First-principles data

Within r2SCAN+U, Sr4CrTaO8 (Cmmm) (at 300 K) is found to have a κL of 4.1 W/mK, a phonon thermal conductivity of the isotopically pure crystal of 4.1 W/mK, a phonon thermal conductivity κph in grains of size 100 nm of 3.1 W/mK, a phonon thermal diffusivity of 1.7 mm²/s, a volumetric specific heat at constant volume of 2.44 MJ/(m³ K) and a heat-capacity-weighted anharmonic linewidth (% of frequency) of 2.9.

Within r2SCAN + spin-orbit coupling, Cu2B2SeS3 (C2, no. 5) is found to have a thermoelectric power of the undoped crystal at 900 K with density-of-states scattering of -878 μV K⁻¹.